Computed values

At the PBEsol level, Ti2AlC (R-3m) shows a ρ0λ within the basal plane of 12.88 10⁻¹⁶ Ω m² and a (ρλ)_c of 58.75 10⁻¹⁶ Ω m². At the BEEF-vdW level, Ag2 Au1 In1 (I-4m2) shows a ρ0λ within the basal plane of 9.873 10⁻¹⁶ Ω m² and a (ρλ)_c of 8.532 10⁻¹⁶ Ω m². At the PBEsol level, Al2 Pd1 Pt1 (P4/mmm) (on the lattice of Mg2PtPd) shows a ρ0λ within the basal plane of 8.987 10⁻¹⁶ Ω m² and a (ρλ)_c of 8.718 10⁻¹⁶ Ω m². According to r2SCAN, Mg1 Sc1 Ta1 (I4mm) (on the lattice of MgScZr) has a ρ0λ within the basal plane of 12.19 10⁻¹⁶ Ω m² and a (ρλ)_c of 59.27 10⁻¹⁶ Ω m².